compound  case  theory  remark  peak cross-section of the O K-edge absorption (1st of 3 peaks) [Mb]  peak cross-section of the O K-edge absorption (2nd of 3 peaks) [Mb]  peak cross-section of the O K-edge absorption (3rd of 3 peaks) [Mb]
a-InGaZnO4 at a low density of 5.53 g/cm³  O atom (neighbours Ga at 1.84 Å (which has 3 O), Zn at 1.95 Å (4 O), In at 2.16 Å (6 O); 3.06 Å from the defect) at an O vacancy (charge 0; the missing O was bonded to 1 In, 2 Ga and 1 Zn; nearest metals Ga at 1.7 Å, Zn at 1.8 Å, In at 2.4 Å, Ga at 2.5 Å and Ga at 3.4 Å), 1 eV smearing, energy calibration from the experimental ZnO peak position  r2SCAN with half a core hole  not checked against measurements; a learned potential made the glass  0.70  0.88  0.74